Calculations on Cu2NiSiO5 (space group C2/m) (temperature: 300, grain: 1) with Boltzmann equation in r2SCAN+U yield a mean width of the phonons, as a share of their frequency, at 300 K by the Boltzmann equation in r2SCAN+U of 2.27 % and a share of the lattice thermal conductivity that is tunnelling between modes at 300 K by the Boltzmann equation in r2SCAN+U of 5.46 %.
With Boltzmann equation in r2SCAN+U, we obtain for LaCu3Cr4O12 (space group Im-3) a mean width of the phonons, as a share of their frequency, at 300 K by the Boltzmann equation in r2SCAN+U of 0.57 %.
Calculations on NiO5Ti2 (space group #63) (temperature: 300, grain: 4) with Boltzmann equation in r2SCAN+U yield a mean width of the phonons, as a share of their frequency, at 300 K by the Boltzmann equation in r2SCAN+U of 3.03 % and a share of the lattice thermal conductivity that is tunnelling between modes at 300 K by the Boltzmann equation in r2SCAN+U of 7.54 %.
Calculations on Ba2Cu2LaNbO8 (space group #46) (temperature: 300) with Boltzmann equation in r2SCAN+U yield a mean width of the phonons, as a share of their frequency, at 300 K by the Boltzmann equation in r2SCAN+U of 2.72 % and a share of the lattice thermal conductivity that is tunnelling between modes at 300 K by the Boltzmann equation in r2SCAN+U of 18.66 %.
With Boltzmann equation in r2SCAN+U, we obtain for MnCr2O8 (space group Pnnm) (temperature: 300) a mean width of the phonons, as a share of their frequency, at 300 K by the Boltzmann equation in r2SCAN+U of 1.70 % and a share of the lattice thermal conductivity that is tunnelling between modes at 300 K by the Boltzmann equation in r2SCAN+U of 5.00 %.
With Boltzmann equation in r2SCAN+U+rVV10, we obtain for Na3Mn2Cl8 (space group C2/m) a mean width of the phonons, as a share of their frequency, at 300 K by the Boltzmann equation in r2SCAN+U of 10.34 %.
With Boltzmann equation in r2SCAN+U, we obtain for CaCu3Ti4O12 (space group Im-3) a mean width of the phonons, as a share of their frequency, at 300 K by the Boltzmann equation in r2SCAN+U of 2.47 %.
Calculations on Cu2NiTeO6 (space group Ibca) (temperature: 300) with Boltzmann equation in r2SCAN+U yield a mean width of the phonons, as a share of their frequency, at 300 K by the Boltzmann equation in r2SCAN+U of 6.64 % and a share of the lattice thermal conductivity that is tunnelling between modes at 300 K by the Boltzmann equation in r2SCAN+U of 39.79 %.